First-principles data

compound; case; theory; remark; result
hydroxylated α-Al₂O₃ (0001) facet with bridge-bonded OH at a surface concentration of 15.3/nm²; "Ti atom (in ClTi; bonded to Cl, and to 3 O of the surface) of the adsorbed product of the step O-H* + (O)2TiCl2* → (O)3TiCl* + HCl (earlier: TiCl4 binds at O-H and loses Cl as HCl, then the grafted group loses Cl as HCl to another O-H), coverage 0.73 per nm²"; PBEsol ΔSCF on r²SCAN+rVV10 geometries; "its lab check passed, but had no case like this; its calibration, in a metal, may not carry over; the product may have lower forms; less sure, as electrons probably drifted into a level that the hole pulls down; less sure for a transition metal in a compound"; core-level Ti 2p3/2 binding energy (from the vacuum level of the adsorbate-free surface, calibrated to one measured line) 460.86 eV
clean TiN(100); "surface Ti atom (bonded to 5 N, and to Cl of the adsorbate; 0.1 Å below the adsorbate-free surface's top heavy atom; one of 2 alike) beside intact adsorbed AlMeCl2, coverage 0.86 per nm²"; r²SCAN ΔSCF on r²SCAN+rVV10 geometries; "its lab check passed, but had no case like this; its calibration, in a metal, may not carry over"; core-level Ti 2p3/2 binding energy (from the Fermi level, calibrated to one measured line) 454.80 eV
amorphous SiO2 between TiN(001) electrodes with 1.7 more O per nm²; "Ti atom (bonded to 1 O at 1.92 Å and 4 N at 1.99 to 2.33 Å; 2.3 Å from the defect's centre; 0.3 Å outside the electrode's outer plane) at an N vacancy (in the electrode's outer plane) in a stack"; r²SCAN ΔSCF; "atoms' shifts narrowly missed their lab check; one small model of the interface"; "core-level Ti 2p3/2 binding energy (from the Fermi level, calibrated to one measured line) 455.71 eV; core-level Ti 2p binding-energy shift (relative to the mean line inside the electrode without the defect) 0.62 eV"
bare (0001)-oriented titanium surface; "surface Ti atom (bonded to H and 9 Ti, and to O of the adsorbate; 0.1 Å above the adsorbate-free surface's top heavy atom) beside the adsorbed product of the step H2O → OH* + H* (H2O dissociates at a bond to H), coverage 0.84 per nm²"; RPBE ΔSCF on r²SCAN+rVV10 geometries; "its lab check passed, but had no case like this; the product may have lower forms"; "core-level Ti 2p3/2 binding energy (from the Fermi level, calibrated to one measured line) 453.90 eV; core-level Ti 2p3/2 binding-energy shift (relative to the substrate's own line) 0.16 eV"
TiN(001)/ZrO₂(010)/TiN(001) heterostructure with ZrO₂ in the monoclinic phase; "Ti atom (bonded to 5 N at 2.05 to 2.16 Å; 2.1 Å from the defect's centre; in the electrode's outer plane) at an O vacancy (2.0 Å into the monoclinic ZrO2(010) from the electrode's outer plane) in a stack"; LAK ΔSCF on r²SCAN geometries; "atoms' shifts narrowly missed their lab check; one small model of the interface; the stack has a lower, rebuilt form; the stack's own moments are left out"; "core-level Ti 2p3/2 binding energy (from the Fermi level, calibrated to one measured line) 454.73 eV; core-level Ti 2p binding-energy shift (relative to the mean line inside the electrode without the defect) -0.27 eV"
clean GaN(101̄0); Ti atom (bonded to 4 N, and to N of the surface) of intact adsorbed Ti(NMe2)4, coverage 1.01 per nm²; PBEsol ΔSCF on r²SCAN+rVV10 geometries; "its lab check passed, but had no case like this; partly dissociated, with a bond stretched by over 18%; its calibration, in a metal, may not carry over; less sure, as electrons probably drifted into a level that the hole pulls down; less sure for a transition metal in a compound"; core-level Ti 2p3/2 binding energy (from the vacuum level of the adsorbate-free surface, calibrated to one measured line) 461.25 eV
clean C54 TiSi₂(001) surface; "surface Ti atom (bonded to 8 Si, and to Cl of the adsorbate; 0.1 Å above the adsorbate-free surface's top heavy atom; one of 2 alike) beside reacted MoOCl4 (split into Cl2Mo (on Si and Ti), O (on Si and Ti) and 2 × Cl (on Ti)), coverage 0.64 per nm²"; PBEsol ΔSCF on r²SCAN+rVV10 geometries; "its lab check passed, but had no case like this; the thin slab distorts; the surface is metastable, as it has a lower form; its calibration, in a metal, may not carry over; other products may be lower"; core-level Ti 2p3/2 binding energy (from the Fermi level, calibrated to one measured line) 454.18 eV